Simulation summary

When IrSbTe (pyrite type, P213) is measured, the density is 11.2 g/cm³ (298 K, ordered, X-ray density).
Task: estimate the r²SCAN+rVV10 result for IrSbTe in Pmn21 (no spin).
Answer: density 10.64 g cm⁻³ and cohesive energy 4.77 eV per atom

Q: What does DFT (r2SCAN) give for CuGa₂Si₂N₅ in P1?
A: The density is 5.29 g cm⁻³, the energy relative to competing phases is 88 meV/atom and the cohesive energy is 5.06 eV per atom.

Task: estimate the DFT (r2SCAN) result for MnFe₅B₃ in Cmcm.
Answer: density 7.17 g cm⁻³ and energy relative to competing phases 22 meV/atom

Task: estimate the r²SCAN+U+rVV10 result for MoSeF₇ in P1̄.
Answer: density 3.72 g cm⁻³ and energy relative to competing phases 57 meV/atom

Task: estimate the r²SCAN+rVV10 result for selenium monoxide (SeO) in Fmm2.
Answer: density 4.96 g cm⁻³, energy relative to competing phases 326 meV/atom, cohesive energy 3.01 eV per atom and DOS at the Fermi level 0.30 per eV per atom

Q: What does DFT (r2SCAN) give for MoMn in Cmme?
A: The density is 8.27 g cm⁻³, the energy relative to competing phases is 73 meV/atom, the cohesive energy is 4.36 eV per atom and the DOS at the Fermi level is 0.78 per eV per atom.

Q: What does r²SCAN+rVV10 give for LiTlBr4 in I-4?
A: The density is 4.69 g cm⁻³, the energy relative to competing phases is 25 meV/atom and the cohesive energy is 2.59 eV per atom.

Q: What does DFT (r2SCAN) give for Cs4GeSi3 in P-43n?
A: The density is 3.60 g cm⁻³, the energy relative to competing phases is 0 meV/atom and the cohesive energy is 2.78 eV per atom.